First-principles data

compound	system	theory	remark	result
hydroxyl-terminated α-Al₂O₃(0001) at a bridging OH coverage of 15.3 nm⁻²	F atom (bonded to W; accepting an H bond from O; one of 4 alike) of intact adsorbed WOF4, adsorbed at an areal density of 0.73/nm²	r2SCAN ΔSCF on r2SCAN+rVV10 geometries	its lab check passed, but had no case like this; less sure, as electrons probably drifted into a level that the hole pulls down	core-level F 1s binding energy (from the vacuum level of the adsorbate-free surface, calibrated to one measured line) 690.87 eV
Ga vacancy near the interface of Al2O3 on GaN(0001)	interface 2: N-polar GaN(0001̄) against Al₂O₃, site 1.6 Å into GaN with 4 N neighbours	TASK	one site in one model; not converged with the cell's size; the same calculation in HSE06 missed its lab check	transition level above valence band of GaN (-2/-3) 2.09 eV